First-principles data

K migration by the vacancy mechanism in Hf (P63/mmc) (on Hf's site, paired with a vacancy of Hf) was studied in DFT-r2SCAN, where its K magnetic moment in the lowest-energy configuration equals 0 μ_B, its ground-state relaxation volume equals 1.0 Å3 and its closest K-Hf contact in the lowest-energy structure equals 3.00 angstrom.